Simulation summary

According to GGA-PBE, the (001) surface of RuNiGeSi in P21, no. 4 (14.3 Å thick film) has a work function of 4.65 eV.

At the GGA-PBE level, the (110) surface of intermetallic FeCoPt2 in Pmmm, no. 47 (4.4 Å thick film) shows a work function of 5.20 eV.

At the revPBE level, an ultrathin sheet of Ta3Se4S2 shows a work function of 4.68 eV.

According to r²SCAN, the (110) surface of intermetallic Y2PtZn in P4/mmm, no. 123 (7.5 Å thick film) has a work function of 3.43 eV.